Computed values

At the DSH level, sulfur at the oxygen position in Br4 Fr1 Nb1 O1 (space group No. 5) (1 of 5 replaced) shows a theoretical widest gap near the Fermi level of 3.842 eV and a theoretical gap between filled and empty levels of 3.842 eV.

At the DFT (PBEsol) level, chromium at the aluminum position in 413 MAX phase Ti$_{4}$AlN$_{3}$ (with 12.5% chromium) shows a largest spin moment on one atom of 3.030 μB.

At the hybrid DFT (HSE06) level, the (100) surface of Au4AgSn (space group C2/m) (9.6 Å film) shows a work function of 4.78 eV.

At the hybrid DFT (HSE06) level, iron at the nickel position in Mg1 Ni1 O2 (space group No. 47) (1 of 8 replaced) (remark: doubtful) shows a theoretical widest gap near the Fermi level of 2.905 eV.

According to DFT (r2SCAN), aluminum at the silicon position (site 2 of 3) in Ge2 Ru7 Si5 (space group No. 123) (with 10% aluminum) has a lattice constant a of 2.938 Å, a lattice constant c of 20.67 Å, a mean distance from the doped site to its 8 nearest neighbours of 2.560 Å and a change in volume per atom of 0.115 %.

According to HISS, the (100) surface of RuPtNi2 (space group I-4m2) (7.3 Å film) has a theoretical band gap of 0.00 eV.

According to DFT (r2SCAN), a Cu2 Rh1 Sc3(10$\bar{1}$0) slab (space group No. 164) (thickness t = 3.9 Å) has a density of states within about 0.2 eV of the Fermi level of 0.972 states/eV per atom.

At the DSH level, Sn substituting for Si in Cu2HgSiS4 (space group Pmn21) (1 in 4) shows a theoretical widest gap near the Fermi level of 2.014 eV and a theoretical gap between filled and empty levels of 2.014 eV.

At the r2SCAN+SOC level, Ag1 Ca1 Ge2 (space group No. 11) shows a density of states within about 0.2 eV of the Fermi level of 0.240 states/eV per atom.

According to DFT (r2SCAN), Ir4 Nb1 Ta1 (space group No. 1) has a volume of 15.4 Å³ per atom.

According to HSE03, the (100) surface of Pb4SnTe5 (space group Immm) (9.1 Å film) has a theoretical smallest direct gap of 1.107 eV. Experiment gives Pb0.8Sn0.2Te (alloy, Fm-3m) a band gap of 0.21 eV (300 K, p-type, electrolyte contact, near-surface region, capacitance-voltage extrapolation).

At the DFT (r2SCAN) level, Ga substituting for Si in SiGe (space group Pmmn) (1 in 16) shows a substitution energy of 0.28 eV.

At the DFT (PBEsol) level, the neutral aluminum vacancy (site 1 of 2) in Al3 Ni2 Y1 (space group No. 191) (36-atom host supercell) shows a density of states within about 0.4 eV of the Fermi level of 0.508 states/eV per atom.

At the optB88-vdW level, Al4 Ge2 Rh1 Y1 (space group No. 166) (remark: doubtful: it includes the strain energy of another functional's geometry) shows a formation energy of -0.63 eV per atom.

According to DFT (PBEsol), Ba1 O6 Ru2 Sr1 (space group No. 44) has a formation energy of -1.84 eV per atom.

At the r2SCAN+SOC level, a Ba2 Rh1(11$\bar{2}$0) slab (space group No. 164) (thickness t = 8.8 Å) shows a work function of 2.24 eV.

According to PET-OMat-S (machine-learned potential), GdPd2Ga3 (space group P6/mmm) has a bulk modulus of 101 GPa.

At the DFT (r2SCAN) level, the (110) surface of Ti5RhCo4 (space group P4/mmm) (8.3 Å film) (remark: doubtful) shows a magnetic moment of 0.15 μB per atom.

At the PET-MAD-S 1.6 (machine-learned potential) level, Hg1 In4 P4 S1 (space group No. 160) shows an elastic constant C44 of 23.60 GPa, a Poisson's ratio (Hill average) of 0.312, a longitudinal speed of sound in a polycrystal of 4.330 km/s, a transverse speed of sound in a polycrystal of 2.265 km/s and an elastic Debye temperature of 255.4 K.

At the DFT (PBEsol) level, the (010) surface of SrTaF7 (space group P21/m) (14.4 Å film) shows a surface energy of 0.22 J/m².

At the hybrid DFT (HSE06) level, the (101) surface of TiNb2Ru3 (space group P4/mmm) (11.6 Å film) shows a theoretical band gap of 0.00 eV.

At the DFT (r2SCAN) level, germanium at the indium position (site 2 of 3) in Ag2 In5 (space group No. 139) (1 of 25 replaced) (remark: doubtful: the k-mesh, or the interpolation on it, may be too coarse) shows a lattice constant a of 3.170 Å and a lattice constant c of 32.22 Å.

At the DFT (r2SCAN) level, a neutral zirconium-on-lanthanum antisite defect (14-fold site) in Ge1 La2 O9 Zr2 (space group No. 12) (28-atom supercell, elemental reference states) shows a formation energy of 3.40 eV.

According to hybrid DFT (HSE06), a (10-10) film of CaHgSn (about 8 Å thick, with Cd for the outermost Hg) has a theoretical band gap of 0.00 eV.

At the r2SCAN+SOC level, an Al3 Pt4 Zn1(1 0 0) slab (space group No. 139) (thickness t = 10.0 Å) (remark: doubtful: it includes the strain energy of another functional's geometry) shows a surface energy of 1.55 J/m².

At the DFT (r2SCAN) level, the (001) surface of CrCo (space group Pmma) (17.2 Å film) shows a work function of 4.27 eV.

According to hybrid DFT (HSE06), tin at the phosphorus position (site 1 of 2) in calcium monophosphide (space group No. 189) (1 of 18 replaced) has a theoretical widest gap near the Fermi level of 0.503 eV.

At the hybrid DFT (HSE06) level, cobalt at the nickel position in Mg2 Ni3 Sc3 (space group No. 193) (1 of 12 replaced) shows a density of states within about 0.4 eV of the Fermi level of 0.612 states/eV per atom.

According to MACE-MPA-0 (machine-learned potential), the neutral zinc vacancy (site 2 of 3) in S5 Se1 Zn6 (space group No. 157) (36-atom supercell, elemental reference states) has a formation energy of 3.16 eV.

At the DFT (PBEsol) level, Ba2 Bi1 K1 O5 (space group No. 71) shows a volume of 18.5 Å³ per atom.

At the hybrid DFT (HSE06) level, Rh2 Ru1 Ta1 (space group No. 63) shows a density of states within about 0.4 eV of the Fermi level of 0.507 states/eV per atom and an energy of mixing from TaRh3 and TaRu3 in the P63/mmc structure of -34.56 meV/atom.

At the DFT (r2SCAN) level, Se substituting for Si in SiO2 (space group P6322) (1 in 12) (remark: doubtful) shows a substitution energy of 9.35 eV.